Q: What does r2SCAN meta-GGA give for Mo on the Ti site (Mo_Ti) (site 2 of 4) in Ti₆CN₅ [P2/m] (1/12 substitution) (remark: doubtful: it includes the strain energy of another functional's geometry)?
A: The substitution energy is 3.20 eV.

Task: estimate the PW91 result for the (111) surface of Pd [Fm-3m] (4.5 Å film) (remark: doubtful: it includes the strain energy of another functional's geometry).
Answer: surface energy σ 1.29 J/m2
As measured, Pd (fcc, Fm-3m) has a mean surface energy of 2.1 J/m².

Task: estimate the SCAN result for RuCoNi₃Al₅ [Amm2].
Answer: net magnetization 0.17 μB per atom

Q: What does GGA-PBEsol give for In₂AsN [P4̄m2] (remark: doubtful)?
A: The density of states N(E) averaged over approximately E_F ± 0.4 eV is 0.165 states/eV per atom.

Q: What does GGA-PBEsol give for a (1 0 0)-oriented surface of RbTlO [P4/nmm] (slab thickness = 7.6 Å)?
A: The mean nearest-neighbor separation is 2.285 Å, the z_max − z_min of the slab's atomic positions is 5.154 Å and the shortest interatomic distance is 2.054 Å.

Task: estimate the DFT-LDA result for HfZrC₂ [P4/mmm].
Answer: a-axis length 3.259 Å, c-axis length 4.608 Å, volumetric mass density 9.964 g/cm3, mean nearest-neighbor separation 2.304 Å and shortest interatomic distance 2.304 Å

Task: estimate the PET-OMat-S (machine-learned potential) result for neutral antisite P on the Ga sublattice (P_Ga) in Ga₂PSb [P4̄m2] (32-atom supercell, elemental reference states).
Answer: formation energy 1.73 eV

Q: What does GGA-PBE give for a (0 1 0)-oriented surface of ScNbSi₂ [Pmc2₁] (slab thickness = 5.2 Å)?
A: The surface energy σ is 1.91 J/m2.

Task: estimate the GGA-PBE result for Sn₄S₇O [P1].
Answer: formation enthalpy -0.32 eV/atom

Task: estimate the GGA-PBEsol result for SnGeO4 [P-421m].
Answer: volume per atom 10.8 Å³ per atom

Task: estimate the GGA-PBE result for NaH₄PO₅ [P2₁/m] (remark: doubtful).
Answer: harmonic mean of the directional hole effective masses 7.944 m₀

Q: What does GGA-PBEsol give for a (1 1 0)-oriented surface of TiCrN₂ [P4/mmm] (slab thickness = 6.2 Å)?
A: The net magnetization is 0.69 μB per atom.

Q: What does GGA-PBE give for a (1 0 0)-oriented surface of CsMoFeP₂ [I4̄m2] (slab thickness = 3.9 Å) (remark: doubtful: the gap is so narrow that the bands may be crossed or inverted)?
A: The calculated VBM–CBM gap is 0.02 eV.

Q: What does GGA-PBEsol give for a (1 0 0)-oriented surface of PdNiGeSi [Pmn2₁] (slab thickness = 6.9 Å)?
A: The mean nearest-neighbor separation is 2.320 Å, the z_max − z_min of the slab's atomic positions is 5.191 Å and the shortest interatomic distance is 2.261 Å.

Task: estimate the GGA-PBEsol result for neutral antisite Nb on the Pd sublattice (Nb_Pd) (site 2 of 2) in D022 NbPd₃ (36-atom supercell, Nb-rich conditions).
Answer: formation energy 0.91 eV

Task: estimate the GGA-PBEsol result for a (1 1 0)-oriented surface of rock-salt AlAs (slab thickness = 13.0 Å).
Answer: surface energy σ 0.85 J/m2